Ag2BiAsO6 in C2 by HSE06 (remark: doubtful: it includes the strain energy of another functional's geometry) -> mixing energy relative to AgAsO3 and AgBiO3 in the C2/m structure 17.46 meV/atom